F at the Σ9 (114)[1-10] symmetric tilt grain boundary in fcc Ir (substituting for Ir, 0.8 solute atoms per nm²) was studied in r²SCAN (remark: a lower structure may exist), where its shortest F-Ir distance equals 2.06 Å, its Bader charge of the F solute equals -0.65 e and its expansion normal to the boundary, relative to the clean one equals 0.00 Å.